Substitutional Ir in cubic copper (Cu) (#225) was studied in PBEsol on r2SCAN geometries (remark: not checked against measurements), where its dissolution energy of Ir, referenced to bulk Ir equals 0.37 eV. Within r2SCAN on r2SCAN+rVV10 geometries, one Xe atom in FSG (SiOF) with 7 at.% F (modeled as Si36F8O68) (at one cell's lowest site, centred 3.01 Å from the nearest atom of the undisturbed glass, closest contact Xe to F 3.14 Å) (remark: not checked against measurements; the glass is a bond-switching model) is found to have an E(host + dissolved gas) − E(host) − E(free gas) of 0.07 eV. Within r2SCAN on r2SCAN+rVV10 geometries, one He atom in amorphous silicon oxycarbide with 9% C and no H (modelled as Si42C10O64) (at one cell's lowest site, centred 2.97 Å from the nearest atom of the undisturbed glass, closest contacts He to O 2.98 Å and He to O 3.07 Å) (remark: not checked against measurements; the glass is a bond-switching model) is found to have an E(host + dissolved gas) − E(host) − E(free gas) of 0.00 eV. H trapped at a vacancy of N in Ta2N (P-31m) (the lowest of the inequivalent N sites, H next to 6 Ta, including the vacancy's formation, H taken from H2 gas, removed N referred to the pure element) was studied in RPBE on rescaled r2SCAN geometries (remark: not checked against measurements), where its solution energy without ZPE correction equals 2.40 eV and its solution energy with zero-point vibrational energy (ZPVE) evaluated at the r2SCAN level equals 2.40 eV. Within RPBE on r2SCAN geometries, a Ru dopant on a Nb site in tetragonal niobium nitride Nb4N3 (#139) (the lowest of the inequivalent sites, rich limits set by the pure elements or spontaneous vacancies, ignoring other compounds) (remark: not checked against measurements) is found to have a Ru impurity formation energy in the Nb-rich limit, referenced to bulk Ru of 2.16 eV and a Ru impurity formation energy in the N-rich limit, referenced to bulk Ru of 0.79 eV. Within r2SCAN, O bound to the Al vacancy in tetragonal copper dialuminide (CuAl2) (#140) (O next to 3 Al, including the vacancy's formation, O taken from H2O with release of H2, removed Al referred to the pure element) (remark: not checked against measurements) is found to have a solution energy without ZPE correction of -0.48 eV and a heat of solution with zero-point correction of -0.70 eV. a single interstitial Al atom in a-HfO2 (charge +3, Fermi level at mid-gap, mean over cells' lowest sites) was studied in r2SCAN+rVV10 on r2SCAN geometries (remark: not checked against measurements; a learned potential made the glass; the glass settled further in some cells), where its E_sol (ref. bulk Al) equals -3.38 eV and its insertion energy relative to an isolated Al atom equals -7.12 eV. Within RPBE on r2SCAN geometries, Si on Re's site in Re (P63/mmc) (remark: not checked against measurements) is found to have a dissolution energy of Si, referenced to bulk Si of 0.02 eV. Within PBEsol on r2SCAN geometries, a Cu dopant on a C site in hexagonal titanium aluminum carbide Ti2AlC (#194) (remark: not checked against measurements) is found to have a solution energy of Cu relative to bulk Cu and diamond of 5.68 eV. A B interstitial defect in cubic nickel monoaluminide (NiAl) (#221) (most stable site, B next to 2 Ni and 4 Al, B taken from B2H6 with release of H2) was studied in r2SCAN (remark: not checked against measurements), where its solution energy without ZPE correction equals 3.06 eV and its heat of solution with zero-point correction equals 2.74 eV. Interstitial Pt in TaC (Fm-3m) was studied in r2SCAN (remark: not checked against measurements; it pushes an atom of C off its site), where its dissolution energy of Pt, referenced to bulk Pt equals 8.72 eV. Within PBEsol on r2SCAN geometries, Cu on Hf's site in HfC (Fm-3m) (rich limits set by the pure elements or spontaneous vacancies, ignoring other compounds) (remark: not checked against measurements) is found to have a Cu impurity formation energy in the Hf-rich limit, referenced to bulk Cu of 6.41 eV and a Cu impurity formation energy in the C-rich limit, referenced to bulk Cu of 5.19 eV. Within PBEsol on r2SCAN geometries, a Ni dopant on a B site in hexagonal zirconium diboride (ZrB2) (#191) (remark: not checked against measurements; may not be converged with the cell's size) is found to have a dissolution energy of Ni with elemental bulk Ni and B as reference states of 2.05 eV. Within PBE0-D3(BJ) on r2SCAN+rVV10 geometries, one HCl molecule in H-containing amorphous SiOCN (11 at.% H, simulated as Si40O40N18C10H14) (at one cell's lowest site, centred 2.7 Å from the nearest atom of the undisturbed glass, closest contact H to O 1.74 Å) (remark: not checked against measurements; the glass is a bond-switching model; for the intact gas, which may also react with the glass) is found to have an E(host + dissolved gas) − E(host) − E(free gas) of -0.60 eV. Within r2SCAN on r2SCAN+rVV10 geometries, one H2 molecule in vitreous ZrO2 (at one cell's lowest site, centred 2.21 Å from the nearest atom of the undisturbed glass, closest contact H to O 2.28 Å) (remark: not checked against measurements; a learned potential made the glass; bonds of the glass change; for the intact gas, which may also react with the glass) is found to have an E(host + dissolved gas) − E(host) − E(free gas) of 0.39 eV. A Ru dopant on a Si site in tetragonal tungsten disilicide (WSi2) (#139) was studied in r2SCAN (remark: not checked against measurements; may not be converged with the cell's size), where its dissolution energy of Ru with elemental bulk Ru and Si as reference states equals 3.20 eV. an extra Cu atom in organosilicate glass (SiCOH) with CH2 as a quarter of its bridges (charge -1, Fermi level at mid-gap, mean over cells' lowest sites) was studied in PBEsol on r2SCAN geometries (remark: not checked against measurements; the glass is a bond-switching model), where its E_sol (ref. bulk Cu) equals 3.30 eV and its insertion energy relative to an isolated Cu atom equals -0.78 eV. an extra In atom in amorphous sp²-bonded BN (charge +2, Fermi level at mid-gap, mean over cells' lowest sites) was studied in r2SCAN (remark: not checked against measurements; the glass is a bond-switching model; the glass settled further in some cells; charge or spin leaves the guest in some cells), where its E_sol (ref. bulk In) equals 2.21 eV and its insertion energy relative to an isolated In atom equals -0.19 eV. Within r2SCAN, a Ru dopant on a Mo site in tetragonal molybdenum disilicide (MoSi2) (#139) (rich limits set by the pure elements or spontaneous vacancies, ignoring other compounds) (remark: not checked against measurements; may not be converged with the cell's size) is found to have a Ru impurity formation energy in the Mo-rich limit, referenced to bulk Ru of 0.54 eV and a Ru impurity formation energy in the Si-rich limit, referenced to bulk Ru of -0.87 eV. an extra Li atom in ordinary-density amorphous SiO2 built by bond switching (charge +1, Fermi level at mid-gap, mean over cells' lowest sites) was studied in HSE06 on r2SCAN geometries (remark: not checked against measurements; the glass is a bond-switching model), where its insertion energy relative to an isolated Li atom equals -3.52 eV. A Li dopant on a Si site in hexagonal pentatitanium trisilicide (Ti5Si3) (#193) was studied in RPBE on r2SCAN geometries (remark: not checked against measurements), where its dissolution energy of Li with elemental bulk Li and Si as reference states equals 3.32 eV. Within PBEsol on rescaled r2SCAN geometries, H trapped at a vacancy of Ta in TaN (P-62m) (the lowest of the inequivalent Ta sites, H next to 3 Ta and 6 N, including the vacancy's formation, H taken from H2 gas, removed Ta referred to the pure element) (remark: not checked against measurements) is found to have a solution energy without ZPE correction of 2.81 eV and a solution energy with zero-point vibrational energy (ZPVE) evaluated at the r2SCAN level of 2.92 eV. Substitutional Al in hexagonal osmium (Os) (#194) was studied in r2SCAN (remark: not checked against measurements), where its dissolution energy of Al, referenced to bulk Al equals -0.16 eV. an extra Cu atom in amorphous SiOₓ with x = 1.75 (charge +1, Fermi level at mid-gap, mean over cells' lowest sites) was studied in r2SCAN (remark: not checked against measurements; the glass is a bond-switching model), where its E_sol (ref. bulk Cu) equals 2.69 eV and its insertion energy relative to an isolated Cu atom equals -1.21 eV. One N2 molecule in H-containing amorphous SiBCN (8 at.% H, simulated as Si28B24N54C8H10) (at one cell's lowest site, centred 3 Å from the nearest atom of the undisturbed glass, closest contact N to H 2.62 Å) was studied in r2SCAN+rVV10 (remark: not checked against measurements; the glass is a bond-switching model; for the intact gas, which may also react with the glass), where its E(host + dissolved gas) − E(host) − E(free gas) equals -0.34 eV and its change in zero-point energy on dissolution equals 0.03 eV. Within PBEsol on r2SCAN geometries, one Co interstitial in organosilicate glass (SiCOH) with one CH3 per Si (charge 0, mean over cells' lowest sites) (remark: not checked against measurements; the glass is a bond-switching model; this method may prefer other sites) is found to have an E_sol (ref. bulk Co) of 4.22 eV and an insertion energy relative to an isolated Co atom of -1.60 eV. one excess Ir atom in methyl-terminated silicate glass (SiCOH) having 2 methyl groups per 3 Si atoms (charge -1, Fermi level at mid-gap, mean over cells' lowest sites) was studied in PBEsol on r2SCAN geometries (remark: not checked against measurements; the glass is a bond-switching model), where its E_sol (ref. bulk Ir) equals 4.75 eV and its insertion energy relative to an isolated Ir atom equals -3.63 eV. Within r2SCAN on r2SCAN+rVV10 geometries, one HF molecule in amorphous hydrogenated silicon carbonitride (a-SiCN:H) containing 39 at.% hydrogen (Si36N22C28H54 model) (at one cell's lowest site, centred 2.23 Å from the nearest atom of the undisturbed glass, closest contact H to N 1.54 Å) (remark: not checked against measurements; the glass is a bond-switching model; for the intact gas, which may also react with the glass) is found to have an E(host + dissolved gas) − E(host) − E(free gas) of -0.73 eV. Within r2SCAN, N bound to the Ti vacancy in tetragonal titanium aluminide (TiAl) (#123) (N next to 2 Al and 3 Ti, including the vacancy's formation, N taken from NH3 with release of H2, removed Ti referred to the pure element) (remark: not checked against measurements; run without spin, though r2SCAN would give the crystal moments; a site further from the vacancy may bind it more) is found to have a solution energy without ZPE correction of 0.73 eV and a heat of solution with zero-point correction of 0.30 eV. Within r2SCAN+rVV10 on rescaled r2SCAN geometries, a C interstitial defect in cubic cobalt monosilicide (CoSi) (#198) (most stable site, C taken from CH4 with release of H2) (remark: not checked against measurements) is found to have a solution energy without ZPE correction of 5.68 eV and a solution energy with zero-point vibrational energy (ZPVE) evaluated at the r2SCAN level of 5.15 eV. Within r2SCAN+rVV10 on r2SCAN geometries, an extra strontium atom in fluorosilicate glass (SiOF) with F content of 7% (charge +1, Fermi level at mid-gap, mean over cells' lowest sites) (remark: not checked against measurements; the glass is a bond-switching model) is found to have an E_sol (ref. bulk Sr) of -1.33 eV and an insertion energy relative to an isolated Sr atom of -3.30 eV. Interstitial Ag in Ta2C (P-3m1) was studied in PBEsol on r2SCAN geometries (remark: not checked against measurements; a lower, disordered structure isn't counted), where its dissolution energy of Ag, referenced to bulk Ag equals 7.99 eV.